DFT results

monoclinic Al7BN8 in Cm, monoclinic, rhenium-for-aluminum substitution (ReAl), ordered compound, not a random alloy, Wyckoff site 4b, 4 × N at d_avg = 1.90 Å / r²SCAN / d_min(Re–N), q = +4 1.78 Å / Re off-site displacement, q = +4 0.12 Å / d_min(Re–N), q = +3 1.82 Å / Re off-site displacement, q = +3 0.13 Å / d_min(Re–N), q = +2 1.90 Å / Re off-site displacement, q = +2 0.15 Å
one S atom on free-standing monolayer 1H-MoS2 with two S vacancies, one in each face and as close as they can be / rev-vdW-DF2 on r2SCAN+rVV10 geometries (remark: r2SCAN+rVV10 missed the one such barrier measured; bonds of the sheet break open; only between two bound sites, not for getting free; assumes that the spin changes freely; leaving the opening costs more; changing places with one of the sheet's atoms may be far easier; partly strain, at r2SCAN+rVV10's lattice constant) / activation energy for crossing the sheet from the site where it lands 2.81 eV